DFT results

LDA (VWN) run on Fe3Ni2 [No. 69] finished: average DOS within approximately ±0.2 eV of the Fermi level = 1.155 states/eV per atom, spin polarisation in the vicinity of the Fermi level = -5.66 %, largest on-site spin moment = 2.304 μB [measured: Fe0.6Ni0.4 (alloy, Fm-3m): ordered moment 2.44 μB (polycrystal, for Fe, 298 K, disordered, neutron scattering)]
PBE+D3(BJ) run on LaGaSe3 [No. 221] finished: average DOS within approximately ±0.2 eV of the Fermi level = 0.329 states/eV per atom
r2SCAN run on FeCo [No. 221], on the lattice of TiCo (remark: doubtful) finished: average DOS within approximately ±0.2 eV of the Fermi level = 0.257 states/eV per atom, average band velocity magnitude at EF = 7.216 10⁵ m/s, spin polarisation in the vicinity of the Fermi level = 16.93 %
optB88-vdW run on SnPt2Te6 [No. 164], -1.6% uniaxial strain along [0001] finished: average DOS within approximately ±0.2 eV of the Fermi level = 0.479 states/eV per atom, strain energy Es = 0.776 meV atom⁻¹, uniaxial stress (tension positive) = -0.554 GPa